According to B3LYP, GaBr2I in C2/m (at 4 GPa) has a calculated bandgap energy of 4.00 eV. At the PET-OMAD-S (machine-learned potential) level, AgAu3Al in Cm (remark: doubtful: the cell and its end members may not have kept one structure) shows a mixing enthalpy with respect to I4/m Au4Al and I4/m Ag4Al of -26.68 meV per atom. At the DFT-PBEsol level, ZrNb3C3 in R3m, No. 160 (pressurized to 1.5 GPa) shows an atomic volume of 12.6 Å3/atom. According to r²SCAN+rVV10, CoNi8 in I4/mmm, No. 139 has a net magnetic moment μ of 0.87 μB/atom. According to PET-MAD-S 1.6 (machine-learned potential), BaMgAsCl in P4/nmm, No. 129 has a bulk modulus of 36 GPa. According to DFT-r2SCAN, Cs2KYCl6 in Fm-3m, No. 225 (using the Cs2KScCl6 cell parameters) has a calculated minimum vertical band gap of 5.772 eV. According to MS2, Ag6InSn in Fm-3m, No. 225 has an atomic volume of 18.0 Å3/atom. At the DFT-HSE06 level, Ti2WIn in P4/mmm, No. 123 (uniaxially strained by +3% along [110], zero transverse strain) shows a softest optical mode frequency at q = 0 (negative if unstable) of 108.6 cm⁻¹.